Calculated properties

## HfVS3Te [P3m1], -3% (0001) biaxial strain
TM results
N(E) within ~0.2 eV of EF: 0.456 states/eV per atom
spin polarization near EF: 66.70 %
largest on-site spin moment: 1.251 Bohr magnetons

## Y2TaAs3O [Immm]
DFT-HSE06 results
calculated band gap: 0.00 eV

## KScTe4 [P4/nbm]
PET-OMat-S (machine-learned potential) results
remark: without LO-TO splitting
highest-frequency Γ mode without LO–TO splitting: 193 cm⁻¹

## Ta5Mn4Co [P4/mmm]
DFT-HSE06 results
enthalpy of formation: 0.21 eV atom⁻¹

## Ti4AuTl3 [P4/mmm]
DFT-r2SCAN results
N(E) within ~0.2 eV of EF: 0.832 states/eV per atom

## Ba4MgO5 [I4/m]
DFT-HSE06 results
calculated band gap: 3.62 eV

## ZnSnGePAs [P1], +1% biaxial strain in the (001) plane
DFT-PBEsol results
strain energy per atom: 1.680 meV per atom
average of the two in-plane principal stresses (tension taken as positive): 1.238 GPa

## HfIr2Cu [P4/mmm]
PET-MAD-S 1.6 (machine-learned potential) results
Hill-averaged shear modulus GH: 89.60 GPa
E_Hill: 238.6 GPa
C11: 301.6 GPa
C12: 181.9 GPa
C13: 208.2 GPa
C33: 332.5 GPa